Computed values

Calculations on the [Ru(NH2OH)(H2O)5]²⁺ complex in water (octahedral, singlet, ligand bound by 1 amine N, protonated at O on N; ligand, in any protonation state: hydroxylamine) with ωB97M-V/SMD//B3LYP-D4 with no outer waters yield a Wiberg bond order from Ru to the ligand's amine N of 0.47, a lowest Wiberg bond order from Ru to water of 0.24 and a highest Wiberg bond order from Ru to water of 0.30.